In the lab, ZrS3 (P21/m) shows a smallest direct gap of 2.57 eV (ZrSe3 type, single crystal, E perpendicular to b, optical absorption). According to r²SCAN+D3(BJ), ZrS3 in P21/m, no. 11 has a theoretical minimum direct band gap of 1.554 eV.

According to HSEsol, Ag3TlGa2S6 in I-4, no. 82 (in the Ag3TlGa2Se6 lattice) has a theoretical minimum direct band gap of 1.191 eV.

At the HSE06 level, Ag3PO4 in P-43n, no. 218 (uniaxial [001] strain of +1.6%) shows a theoretical minimum direct band gap of 1.887 eV, a median ħω of optical transitions of 10.59 eV, a strain-induced change in total energy of 0.490 meV atom⁻¹ and an axial stress under uniaxial loading (tensile positive) of 0.789 GPa.

According to WC, Ca2OPo in P4/nmm, no. 129 has a theoretical minimum direct band gap of 1.695 eV.

At the HSE06 level, Bi3SbS3 in P21/m, no. 11 ((100) biaxial strain, ε = +2%) shows a theoretical minimum direct band gap of 0.967 eV.

At the HSE06 level, ordered MgSe0.125Te0.875 in Pmm2, no. 25 shows a theoretical minimum direct band gap of 3.004 eV.

At the SCAN level, BaTi2O5 in Pnma (+1.6% uniaxial strain along [010]) shows a theoretical minimum direct band gap of 3.360 eV.

At the rVV10 level, CS2 in P42/mnm, no. 136 shows a theoretical minimum direct band gap of 2.667 eV.

According to HSE06, KZnAs in P63/mmc, no. 194 (in the RbZnAs lattice) has a theoretical minimum direct band gap of 0.801 eV and a reciprocal of the direction-averaged inverse hole effective mass of 0.140 m_e.

At the PBEsol level, ordered Zn1.5Cd0.5GaNO2 in P1, no. 1 (uniaxial [100] strain of +0.75%) shows a theoretical minimum direct band gap of 0.727 eV.

At the evGW0@r²SCAN level, BaPbSnO4 in Cmc21, no. 36 shows a theoretical minimum direct band gap of 4.396 eV.

At the DSH level, ordered MgSn0.5Si0.5N2 in I-4, no. 82 ((001) biaxial strain, ε = -3%) shows a theoretical minimum direct band gap of 4.436 eV.

According to HSE06+D3(BJ), C28H14Cl2N4 in P-1 (+2.25% biaxial strain in the (001) plane, other dimensions held) (remark: doubtful: the k-mesh, or the interpolation on it, may be too coarse) has a theoretical minimum direct band gap of 0.258 eV.

According to HSE06, Sr2UCdO6 in Fm-3m, no. 225 has a theoretical minimum direct band gap of 3.712 eV.

At the mBEEF level, ordered SnS0.75Te0.25 in Amm2, no. 38 (remark: doubtful: the gap is so narrow that the bands may be crossed or inverted) shows a theoretical minimum direct band gap of 0.037 eV.

According to HSE06@PBE, Ge3Si in C2/m (+1.5% uniaxial strain along [100], other dimensions held) has a theoretical minimum direct band gap of 1.079 eV.